Simulation summary

TaH2 (space group Fm-3m) by r²SCAN -> formation energy -0.11 eV per atom
AgHg3Te3I (space group Amm2) by r²SCAN -> formation energy -0.22 eV per atom